crystal & space group & system & theory & result \\
\hline
AgPS & Pnma & interstitial zinc (Znᵢ) & r²SCAN, against HSE06's band edges & donor ionization energy 0.42 eV; deepest defect transition level, from the nearer of the VBM and CBM 0.42 eV \\
GaAlS3 & Cc & gap: HSE06, wavelength: 589, thickness: 500 & r2SCAN & calculated Kane energy E_P of the lowest direct interband transition 1.39 eV \\
Fe₅Ni₂ & I4/mmm & - & r2SCAN & magnetic moment 2.26 Bohr magnetons per atom \\
Al₁₇O₂₁N₃ & P1 & manganese replacing aluminum (Mn_{Al}) & the study of a defect (r²SCAN, along one configuration coordinate) & defect luminescence FWHM at 300 K 0.84 eV; defect Huang-Rhys factor S 15.3 \\
AgGeSiAs₃ & Cm & - & HSE06 & formation energy 0.00 eV atom⁻¹ \\
CaSbO3 & R3 & - & G₀W₀@r²SCAN, before the exciton & one-shot GW bandgap before subtracting the exciton binding energy 3.64 eV \\
V₂RuGe & Ama2 & (211) surface plane & r2SCAN & surface formation energy 2.36 J/m2 \\
NiSb3 & Im-3 & - & r2SCAN & magnetic moment 0.00 Bohr magnetons per atom \\